## SnSiO4 (P-421m), +1.5% biaxial strain in the (001) plane
PBE+D3 results
hole mass (harmonic mean over directions): 1.688 m_e